DFT results

* calcium thiocyanate (Ca(SCN)2) [C2/c, No. 15], P_S defect: the study of a defect (r²SCAN+rVV10, against HSE06's band edges) E_f(defect) at E_F = (E_V + E_C)/2 for the most favorable chemical potentials 3.36 eV
* YCu6Al6 (100) surface [Immm, No. 71]: r²SCAN vacuum work function 4.20 eV
* Ba3MgSb2O9 [P63/mmc], (11-21) surface: r²SCAN surface energy σ 1.13 J m-2
* La2Fe2Ge2N [C2/m]: r²SCAN volume per atom 19.0 Å^3/atom
* Ru5Pt [Cmmm, No. 65]: r²SCAN calculated density 14.05 g/cm³, decomposition energy (negative if stable) 71 meV/atom, E_coh 6.13 eV/atom, electronic DOS g(E_F) 0.92 per eV per atom
* rosiaite-type lead metaantimonate (0001) surface: r²SCAN (remark: may be polar) surface energy σ 1.51 J m-2
* RbNaTe5 [Cm, No. 8]: a learned potential, on slabs that it relaxed and DFT didn't weighted surface energy ⟨γ⟩ from the Wulff construction (slabs optimised with an ML potential, not with DFT) 0.25 J m-2, area fraction of the dominant facet family in the Wulff shape (MLIP-relaxed slabs, no DFT relaxation) 51 %, flatness of the equilibrium crystal shape from slabs relaxed with a machine-learning potential rather than DFT 1.05, Wulff shape elongation (MLIP-relaxed slabs, no DFT relaxation) 1.3, Wulff shape sphericity (MLIP-relaxed slabs, no DFT relaxation) 0.90
* Ruddlesden-Popper Sr2NdMn2O7: r²SCAN (remark: 4f moments left out; the magnetic order is undecided) magnetization M 0.58 μB per atom
* Zr2CuGe4 [Cmcm], (010) surface: r²SCAN vacuum work function 4.22 eV
* KAu3Sn3 (121) surface [Pmmn, No. 59]: r²SCAN vacuum work function 3.89 eV
* calcite-type scandium borate: a search for hops corrected in HSE06 (with a learned potential, which alone relaxed some or all structures) E_m (H_i, lowest-barrier path, HSE06) 0.845 eV
* Tb3GaS2 [Immm], (010) surface: r²SCAN vacuum work function 3.33 eV
* Na2Pb3Br8 (11-23) surface [R-3m, No. 166]: r²SCAN+rVV10 surface energy σ 0.24 J m-2
* CaGdPt4 (211) surface [F-43m, No. 216]: r²SCAN surface energy σ 1.54 J m-2
* KZnP [P63/mmc], element: Zn: r²SCAN, initial state alone average Zn 2p3/2 binding energy in the initial-state approximation 1021.04 eV, span of 2p3/2 core-level energies over all zinc sites without final-state effects 0.00 eV
* magnesium indium telluride (MgIn2Te4) [I-4, No. 82]: r²SCAN+rVV10 volume per atom 35.3 Å^3/atom
* AlZr3N2 [P6_3/mmc, No. 194], face: (0 0 1): r²SCAN (001) surface energy (lowest-energy termination) 2.04 J m-2, work function Φ of the (001) surface (lowest-energy termination) 4.05 eV
* Sc2Mg [Cmcm]: r²SCAN+rVV10 particle elongation (Gibbs–Wulff construction) 1.03, ECS flatness 1.16, dominant facet family's share of the equilibrium crystal shape (ECS) area 38 %, mean specific surface energy of the Wulff polyhedron 1.212 J m-2, formation energy of a 5 nm nanoparticle 0.209 eV/atom, sphericity Ψ of the equilibrium particle shape 0.94
* Zn3CoFe8O16 [P-4m2, No. 115]: r²SCAN+U bulk elastic modulus 184 GPa
* chalcopyrite copper aluminum diselenide (110) surface [I-42d, No. 122]: DD-RSH-CAM, as a correction to r²SCAN+rVV10 E_vac − E_VBM (DD-RSH-CAM) 6.47 eV, E_vac − E_CBM (DD-RSH-CAM) 3.39 eV
* Ni7GaSi16 [Fm-3m, No. 225]: r²SCAN magnetization M 0.00 μB per atom
* Zr7MoN8 [Fm-3m, No. 225]: r²SCAN+rVV10 shear modulus of elasticity 164 GPa, E-modulus 409 GPa
* Y2GeO2 (103) surface [I4/mmm, No. 139]: r²SCAN (remark: perhaps lowered by a distortion) surface energy σ 0.59 J m-2
* Ag16Hg8Ge7TcO32 [P2, No. 3]: r²SCAN formation energy from the elements -0.78 eV/atom